Computed values

r2SCAN ΔSCF on r2SCAN+rVV10 geometries predicts that a B atom (in BClH3N2; bonded to N and Cl, and to N of the surface) of the adsorbed product of the step N-BCl2* + N2H4 → N-BCl(NHNH2)* + HCl (earlier: BCl3 binds at N-H and loses Cl as HCl) on (0001) surface of β-Si3N4 with NH2 and NH coverages of 6.0 and 6.0 nm⁻² (adsorption density 0.67 nm⁻²) (remark: not checked against measurements; the product may have lower forms) has a B 1s binding energy shift relative to B bonded to 3 Cl in gas-phase BCl3 of -4.82 eV, a B 1s XPS shift due to initial-state effects, relative to B with 3 bonded Cl neighbors in BCl3 vapor of -3.80 eV and a final-state term of ΔBE(B 1s) vs. gas-phase BCl3 (reference B bonded to 3 Cl) of -1.02 eV.
PBEsol ΔSCF on r2SCAN+rVV10 geometries gives a B atom (bonded to 3 Cl, and to O of the surface) of intact adsorbed BCl3 on aminated monoclinic HfO2(001) (bridging NH2: 3.8 nm⁻², bridging OH: 3.8 nm⁻²) (adsorption density 0.95 nm⁻²) (remark: not checked against measurements; the surface is metastable, as it has a lower form) a B 1s binding energy shift relative to B bonded to 3 Cl in gas-phase BCl3 of -2.68 eV.
PBEsol ΔSCF on r2SCAN geometries gives a Be–vacancy defect pair (Be_B–v_N) in h-BN (at the measured lattice, charge -2, atom: B with 2 N at 1.51 to 1.58 Å, 1 B at 1.92 Å and 1 Be at 2.10 Å, 1.2 Å from the defect) (remark: such values missed their lab check, which had only other elements) a ΔEB(B 1s) relative to the perfect crystal of -3.11 eV.